Calculated properties

compound & space group & case & functional & remark & result \\
\hline
Sn$_{2}$AgAu$_{7}$Sb$_{2}$ & C2/m & - & DFT-LDA & - & electronic DOS in a window of about ±0.4 eV centered on the Fermi energy 0.402 states/eV per atom \\
Al$_{3}$PtCa$_{2}$ & R$\bar{3}$m & Ca-site Mg, x_Mg = 6.25% & OFR2 & - & electronic DOS in a window of about ±0.4 eV centered on the Fermi energy 0.438 states/eV per atom \\
Al$_{4}$RuNbTi$_{2}$ & Pmmm & - & HSEsol & - & electronic DOS in a window of about ±0.4 eV centered on the Fermi energy 0.490 states/eV per atom \\
Bi$_{3}$In$_{3}$Se$_{8}$ & R$\bar{3}$m & - & r2SCAN+SOC & - & electronic DOS in a window of about ±0.4 eV centered on the Fermi energy 0.298 states/eV per atom \\
Co$_{8}$NbTa$_{2}$Ti & Pmm2 & neutral antisite Co on the Ta sublattice (next to 12 Co, 2 Nb and 2 Ta), 24-atom simulation cell & r2SCAN+rVV10 & - & electronic DOS in a window of about ±0.4 eV centered on the Fermi energy 1.143 states/eV per atom; near-E$_{F}$ spin polarization -15.87 %; total spin moment per cell 24.16 Bohr magnetons; largest local spin magnetic moment μ$_{spin}$ 1.784 Bohr magnetons \\
Ru$_{5}$Nb$_{2}$Ta & Pbam & Ta-site Ti, 1/4 substitution & r2SCAN meta-GGA & - & electronic DOS in a window of about ±0.4 eV centered on the Fermi energy 0.523 states/eV per atom \\
Mg$_{15}$Si & P$\bar{6}$m2 & neutral Mg monovacancy (site 4 of 5), 48-atom simulation cell & DFT (PBEsol) & - & electronic DOS in a window of about ±0.4 eV centered on the Fermi energy 0.404 states/eV per atom \\
Ti4CrCN4 & C2/m & neutral Ti vacancy (next to 1 C and 5 N), 30-atom cell & r2SCAN+rVV10 & not the ground state; doubtful: the average over energy may be far from the value at the Fermi level itself, and can even change the other way & electronic DOS in a window of about ±0.4 eV centered on the Fermi energy 0.270 states/eV per atom \\
Ni$_{4}$Pd$_{3}$Pt & C2/m & Pd-site Zn (next to 8 Ni and 4 Pd), 1/12 substitution & DFT (PBEsol) & doubtful: it relaxed to a cell whose proportions differ from the given one's by over 8% & electronic DOS in a window of about ±0.4 eV centered on the Fermi energy 1.463 states/eV per atom; near-E$_{F}$ spin polarization -47.31 %; total spin moment per cell 15.23 Bohr magnetons; largest local spin magnetic moment μ$_{spin}$ 0.747 Bohr magnetons \\
Ga$_{4}$Pd$_{3}$Pt & R3 & - & HSE06 hybrid DFT & - & electronic DOS in a window of about ±0.4 eV centered on the Fermi energy 0.214 states/eV per atom \\
In$_{4}$Cu$_{2}$Au & P$\bar{1}$ & - & DFT (PBEsol) & - & electronic DOS in a window of about ±0.4 eV centered on the Fermi energy 0.354 states/eV per atom \\
Ru$_{5}$VTa$_{2}$ & Pbam & neutral antisite Ta on the vanadium sublattice, 32-atom simulation cell & DFT (PBEsol) & - & electronic DOS in a window of about ±0.4 eV centered on the Fermi energy 0.561 states/eV per atom \\
SnZnCu$_{2}$Se$_{2}$Te$_{2}$ & Fmm2 & Cu-site Cd, 1/8 substitution & r2SCAN meta-GGA & - & electronic DOS in a window of about ±0.4 eV centered on the Fermi energy 0.189 states/eV per atom \\
VPd2Cu & Fmmm & Mn substituting for V, 1 in 8 & r2SCAN meta-GGA & - & electronic DOS in a window of about ±0.4 eV centered on the Fermi energy 0.655 states/eV per atom; near-E$_{F}$ spin polarization -5.57 %; total spin moment per cell 2.097 Bohr magnetons; largest local spin magnetic moment μ$_{spin}$ 4.194 Bohr magnetons \\
Ca2LaAl9 & R-3m & Mg substituting for Ca, 1 in 8 & r2SCAN meta-GGA & - & electronic DOS in a window of about ±0.4 eV centered on the Fermi energy 0.411 states/eV per atom \\
ZnRh$_{6}$Ir & P4/mmm & Rh-site Cu (next to 4 Ir and 8 Rh), 1/24 substitution & r2SCAN meta-GGA & - & electronic DOS in a window of about ±0.4 eV centered on the Fermi energy 0.947 states/eV per atom \\
Zn$_{6}$La$_{2}$Ge$_{3}$ & P$\bar{6}$2m & Zn-site In (7-fold site), 1/18 substitution & DFT (PBEsol) & - & electronic DOS in a window of about ±0.4 eV centered on the Fermi energy 0.229 states/eV per atom \\
Y$_{4}$TeS$_{3}$ & Cmmm & - & BEEF-vdW & - & electronic DOS in a window of about ±0.4 eV centered on the Fermi energy 0.400 states/eV per atom \\
MAX-phase GaTa$_{2}$C & - & - & DFT-LDA & - & electronic DOS in a window of about ±0.4 eV centered on the Fermi energy 0.362 states/eV per atom \\
Ag8Sn3 & C2/m & - & DFT (PBEsol) & - & electronic DOS in a window of about ±0.4 eV centered on the Fermi energy 0.306 states/eV per atom; polycrystalline shear modulus in the Voigt-Reuss-Hill approximation 21.74 GPa; E$_{Hill}$ 60.66 GPa; Poisson's ratio (Voigt–Reuss–Hill average) 0.395; polycrystalline longitudinal sound velocity 3.548 km/s; v$_{t}$ (polycrystal) 1.477 km/s \\
211 MAX phase AlTa$_{2}$C & - & Al-site Cr, 1/8 substitution & r2SCAN meta-GGA & doubtful & electronic DOS in a window of about ±0.4 eV centered on the Fermi energy 0.340 states/eV per atom; total spin moment per cell 3.42 Bohr magnetons; largest local spin magnetic moment μ$_{spin}$ 3.514 Bohr magnetons \\
Zr2In9 & P-3 & neutral In vacancy (11-fold site), 33-atom cell & mBEEF & - & electronic DOS in a window of about ±0.4 eV centered on the Fermi energy 0.396 states/eV per atom \\
In$_{3}$Zn$_{4}$La$_{2}$Mg & C222 & - & MS0 & - & electronic DOS in a window of about ±0.4 eV centered on the Fermi energy 0.371 states/eV per atom \\
TaNb3Mo & P-1 & Bi substituting for Ta, 1 in 6 & r2SCAN+SOC & - & electronic DOS in a window of about ±0.4 eV centered on the Fermi energy 0.962 states/eV per atom \\
InPS & P2$_{1}$/m & - & r2SCAN meta-GGA & - & electronic DOS in a window of about ±0.4 eV centered on the Fermi energy 0.123 states/eV per atom \\
Cu$_{4}$La$_{3}$P$_{4}$ & Immm & neutral interstitial C, 33-atom simulation cell & HISS & - & electronic DOS in a window of about ±0.4 eV centered on the Fermi energy 0.218 states/eV per atom \\
Rh$_{4}$LaMg & F$\bar{4}$3m & - & HSEsol & - & electronic DOS in a window of about ±0.4 eV centered on the Fermi energy 0.667 states/eV per atom \\
AuVTi$_{2}$ & P4$_{2}$/mmc & Ti-site Mn, 1/16 substitution & r2SCAN meta-GGA & doubtful: the cells may be in different spin or electronic states, so their differences needn't come from the stated change & electronic DOS in a window of about ±0.4 eV centered on the Fermi energy 0.843 states/eV per atom; total spin moment per cell 7.044 Bohr magnetons \\
CuGaSn3O8 & Cm & neutral Sn vacancy (site 1 of 2), 26-atom cell & r2SCAN meta-GGA & - & electronic DOS in a window of about ±0.4 eV centered on the Fermi energy 0.221 states/eV per atom \\
In$_{4}$Ba$_{9}$ & P$\bar{1}$ & - & r2SCAN+SOC & - & electronic DOS in a window of about ±0.4 eV centered on the Fermi energy 1.106 states/eV per atom \\
Sc$_{5}$Si$_{3}$ & P6$_{3}$/mcm & Sc-site Ba (8-fold site), 1/20 substitution & MS-B86bl & - & electronic DOS in a window of about ±0.4 eV centered on the Fermi energy 0.585 states/eV per atom \\
Al$_{2}$V$_{3}$Ti$_{5}$N$_{6}$ & P3m1 & - & HSE12+SOC & - & electronic DOS in a window of about ±0.4 eV centered on the Fermi energy 0.284 states/eV per atom \\